Calculated properties

[transition-state theory on rev-vdW-DF2//r2SCAN+rVV10] amorphous SiO₂ with 4.1 OH per square nanometre, following O-H* + WCl₅ → O-WCl₄* + HCl, H2 adsorbed, 1.45 nm² cell, gas at 10 Pa (remark: not checked against measurements; one patch of a glass that a learned potential made; the precursor's own reaction is doubtful; the slab has a lower form): log10 of the equilibrium fractional coverage of the molecular (non-dissociated) precursor state at 250 °C, ignoring its reactions = -7.5
[RPBE//r2SCAN+rVV10] clean Pt(111), reaction C4H9S* → C4H9* + S* at a full inhibitor layer of butanethiol (bound by BuSH → C4H9S* + ½ H2; 5.4 per nm²), 1.67 nm² cell (remark: r2SCAN+rVV10 missed its lab check on layers' densities and losses; the reference surface relaxed to a lower form): reaction barrier = 0.98 eV
[RPBE//r2SCAN+rVV10] clean W(110), reaction WF6 → WF5* + F*, 1.13 nm² cell (remark: not checked against measurements): reaction energy to the adsorbed products, relative to the separated reactants = -1.48 eV
[transition-state theory on rev-vdW-DF2//r2SCAN+rVV10] hydroxylated monoclinic ZrO2(-111), with 4.5 bridging OH per nm², carrying the product of Ru(dmbd)(CO)3 → Ru(dmbd)(CO)2* + CO, reaction Ru(dmbd)(CO)2* + H2 → Ru(dmbd)(CO)(H2)* + CO, 1.33 nm² cell, gas at 10 Pa (remark: not checked against measurements): log10[k(250 °C)/s⁻¹] for the adsorbed precursor state reacting = -4.0
[r2SCAN+rVV10] amorphous HfO₂ with 6.7 OH/nm², reaction O-H* + Hf(NMe2)4 → O-Hf(NMe2)3* + HNMe2 (Hf(NMe2)4 = tetrakis(dimethylamido)hafnium) at a full inhibitor layer of pinacolborane (bound by HBpin + H* → BC6H12O2* + H2; 3.3 per nm²), less one molecule per cell,, 1.19 nm² cell (remark: a surface atom is drawn up, over an unknown barrier; an unconfirmed saddle; one patch of a glass that a learned potential made): Bader charge on the reacting O atom in the transition state = -1.30 e, Bader charge on the reacting H atom in the transition state = 0.55 e, Bader charge on the reacting Hf atom in the transition state = 2.48 e, Bader charge on the reacting N atom in the transition state = -1.24 e
[transition-state theory on r2SCAN+rVV10] clean (100) surface of TiN, reaction RuCpEt(CO)2 → Ru(C5H5)(CO)2* + Et* (RuCpEt(CO)2 = dicarbonyl(cyclopentadienyl)(ethyl)ruthenium) at a full inhibitor layer of acetic acid (bound by AcOH → C2H3O2* + ½ H2; 5.6 per nm²), 1.78 nm² cell, gas at 10 Pa (remark: not checked against measurements; a product has no bond to the surface, and might desorb; an unconfirmed saddle; other bonds change too; with estimated vibrations): log10 of the backward rate constant (s⁻¹) at 250 °C = 9.2
[rev-vdW-DF2//r2SCAN+rVV10] Si(100)-(2×1) surface with one NH₂ and one H per dimer and all NH₂ groups aligned on one side of the row, reaction Si-H* + HfCp(NMe2)3 → Si-Hf(C5H5)(NMe2)2* + HNMe2 (HfCp(NMe2)3 = (cyclopentadienyl)tris(dimethylamido)hafnium), 1.18 nm² cell (remark: not checked against measurements): reaction energy to the adsorbed products, relative to the separated reactants = -0.01 eV, reaction energy from the separated reactants to the separated products = 0.17 eV, gaseous product desorption energy = 0.19 eV
[rev-vdW-DF2//r2SCAN+rVV10] clean Ru(0001), reaction HfCl4 → HfCl3* + Cl* at a full inhibitor layer of 1-hexene (bound by BuCHCH2 → C6H11* + ½ H2; 4.4 per nm²), 1.57 nm² cell (remark: not checked against measurements; the inhibitors move aside, over an unknown barrier): reaction energy to the adsorbed products, relative to the separated reactants = -0.21 eV
[HSE06-D3(BJ)//r2SCAN+rVV10] amorphous Si₃N₄ with 4.3×10¹⁴ cm⁻² NH₂ and 4.3×10¹⁴ cm⁻² NH, reaction N-H* + NiCp2 → N-Ni(C5H5)* + CpH (NiCp2 = bis(cyclopentadienyl)nickel), 1.16 nm² cell (remark: r2SCAN+rVV10 missed its lab check on barriers; a lower path may exist; a spin crossing wasn't calculated; its edge-sharing tetrahedra may be unusually reactive; one patch of a glass that a learned potential made; the slab has a lower form): reaction barrier from the adsorbed state = 1.76 eV, transition-state level, with the zero of energy at the separated reactants = 0.99 eV
[optB88-vdW//r2SCAN+rVV10] clean Cu(111), reaction HfCl4 → HfCl3* + Cl* at a full inhibitor layer of isopropanol (bound by iPrOH → C3H7O* + ½ H2; 3.4 per nm²), less one molecule per cell,, 1.48 nm² cell (remark: not checked against measurements; a lower path may exist): transition-state level, with the zero of energy at the separated reactants = -0.49 eV, reaction barrier from the adsorbed state = 0.32 eV, TS energy on the inhibited surface relative to that on the uninhibited surface, each at its best site = 0.22 eV
[transition-state theory on optB88-vdW//r2SCAN+rVV10] bare Mo(110), Mo(CO)6 adsorbed on a full inhibitor layer of HCOOH (bound by HCOOH → CHO2* + ½ H2; 7.2 per nm²), less one molecule per cell,, 1.54 nm² cell (remark: not checked against measurements; with estimated vibrations): common logarithm of k_des in s⁻¹ for the molecularly adsorbed species leaving intact at 150 °C = 8.5, common logarithm of k_des in s⁻¹ for the molecularly adsorbed species leaving intact at 250 °C = 10.8, common logarithm of k_des in s⁻¹ for the molecularly adsorbed species leaving intact at 350 °C = 12.4
[optB88-vdW//r2SCAN+rVV10] native oxide of molybdenum, modeled as amorphous MoO₃ with 4.1 OH per nm², reaction [C5H5N]* + Ru(tmm)(CO)3 → [C5H5N]Ru(tmm)(CO)2* + CO (Ru(tmm)(CO)3 = tricarbonyl(trimethylenemethane)ruthenium) at a full inhibitor layer of pyridine (bound by pyridine → C5H4N* + H*; 2.0 per nm²), 1.46 nm² cell (remark: not checked against measurements; a structure isn't fully relaxed; from a constrained structure, not a true saddle; one patch of a glass that a learned potential made): transition-state level, with the zero of energy at the separated reactants = 1.29 eV, reaction barrier from the adsorbed state = 2.33 eV